- Ti2ZnSn (I4/mmm): DFT-r2SCAN electronic density of states near the Fermi level (within about 0.2 eV) 0.677 states/eV per atom, average v_F 3.743 10⁵ m/s, isotropically averaged Drude plasma energy 4.162 eV, ħω_p,ab 4.340 eV, ω_p ∥ c 3.781 eV, orientation-averaged ρλ product 11.66 10⁻¹⁶ Ω m²
- AgCuAl2 (P63mc), cell parameters taken from IrCuAl2: DFT-HSE06 electronic density of states near the Fermi level (within about 0.2 eV) 0.194 states/eV per atom
- RbErTe2 (R-3m), on the lattice of KErTe2: PBEsol+SOC (remark: doubtful) electronic density of states near the Fermi level (within about 0.2 eV) 1.571 states/eV per atom
- BaCaSi4 (P-3m1): r2SCAN-L electronic density of states near the Fermi level (within about 0.2 eV) 0.204 states/eV per atom
- MoAg8 (I4/mmm): DFT-HSE06 electronic density of states near the Fermi level (within about 0.2 eV) 0.268 states/eV per atom, spin polarization near the Fermi level -22.35 %, largest local spin magnetic moment μ_spin 3.436 μB
- Nb2Cr3Mo (R-3m), -1% biaxial strain in the (0001) plane: AM05 electronic density of states near the Fermi level (within about 0.2 eV) 1.167 states/eV per atom
- Zr2Se (P63/mmc): LAK electronic density of states near the Fermi level (within about 0.2 eV) 0.515 states/eV per atom
- VIr3 (Pmmn): DFT-HSE06 electronic density of states near the Fermi level (within about 0.2 eV) 0.448 states/eV per atom
- Sc2AgSn (Fm-3m), cell parameters taken from Y2AgSn: TPSS electronic density of states near the Fermi level (within about 0.2 eV) 1.244 states/eV per atom, average v_F 1.830 10⁵ m/s
- K2NaAgF6 (Fm-3m), cell parameters taken from K2NaCuF6: DFT-PBEsol (remark: doubtful: a missing or small moment may come from starting with too little spin, or none) electronic density of states near the Fermi level (within about 0.2 eV) 0.869 states/eV per atom
- CaScAu2Ga2 (P-3m1), at 8 GPa: DFT-PBEsol electronic density of states near the Fermi level (within about 0.2 eV) 0.374 states/eV per atom
- ScGeSe3 (Cmc21), +1% equibiaxial strain in (010): OFR2 electronic density of states near the Fermi level (within about 0.2 eV) 0.264 states/eV per atom
- Pb2Ge3C (Cm), at 6 GPa: r2SCAN+rVV10+SOC electronic density of states near the Fermi level (within about 0.2 eV) 0.081 states/eV per atom
- FeIr7 (Fm-3m): DFT-HSE06 (remark: not the ground state; doubtful) electronic density of states near the Fermi level (within about 0.2 eV) 0.636 states/eV per atom
- Sc3Pt2Zn (P4/mmm): r2SCAN+SOC (remark: doubtful) electronic density of states near the Fermi level (within about 0.2 eV) 0.460 states/eV per atom
- TiAs (P-6m2): DFT-HSE06 electronic density of states near the Fermi level (within about 0.2 eV) 0.206 states/eV per atom, spin polarization near the Fermi level 18.95 %, largest local spin magnetic moment μ_spin 0.717 μB
- AuCu2Sn (I-4m2): DFT-HSE06 electronic density of states near the Fermi level (within about 0.2 eV) 0.209 states/eV per atom
- A15 V3Au, -0.8% equibiaxial strain in (110): DFT-HSE06 electronic density of states near the Fermi level (within about 0.2 eV) 0.760 states/eV per atom, strain-induced change in total energy 2.221 meV atom⁻¹, average in-plane stress (σ_xx + σ_yy)/2 (tensile > 0) -3.183 GPa
- CSi3 (Cm): HISS electronic density of states near the Fermi level (within about 0.2 eV) 0.021 states/eV per atom
- Ag2Zr2Zn (I4/mmm): DFT (LDA) electronic density of states near the Fermi level (within about 0.2 eV) 0.834 states/eV per atom
- Rb2NaBaF6 (Fm-3m): DFT-r2SCAN (remark: doubtful: the average over energy may be far from the value at the Fermi level itself, and can even change the other way) electronic density of states near the Fermi level (within about 0.2 eV) 1.252 states/eV per atom
- Sc4AsSe3 (Cmmm): vdW-DF2 electronic density of states near the Fermi level (within about 0.2 eV) 0.637 states/eV per atom, Voigt–Reuss–Hill shear modulus 40.51 GPa, polycrystalline Young's modulus (Hill) 101.8 GPa, ν_H 0.257, speed of sound (longitudinal, polycrystalline) 5.197 km s⁻¹, polycrystalline shear wave velocity 2.973 km s⁻¹
- W3MoRu2 (Cmmm): revTPSS electronic density of states near the Fermi level (within about 0.2 eV) 0.812 states/eV per atom
- CaPtGe (Imm2), at 1.5 GPa: DFT-r2SCAN electronic density of states near the Fermi level (within about 0.2 eV) 0.336 states/eV per atom